First-principles data

With r²SCAN, we obtain for the (1 1 2) facet of CrVO4-type InPO₄ in Cmcm an E_vac − E_VBM of 8.18 eV.

With r²SCAN, we obtain for the (0 1 0) facet of orthorhombic Cd₃Ti₂O₇ in Cmc2₁ an E_vac − E_VBM of 6.46 eV.